First-principles data

Sn-site Sb in PSnSr in P4/nmm, #129 (25% Sb substitution) was studied in PBEsol (remark: doubtful), where its electronic density of states near the Fermi level (within about 0.4 eV) equals 0.271 states/eV per atom. Si-site As (site 7 of 7) in ordered Sn₀.₃Si₀.₇ in R3m, #160 (4.76% As substitution) was studied in r2SCAN, where its electronic density of states near the Fermi level (within about 0.4 eV) equals 0.108 states/eV per atom.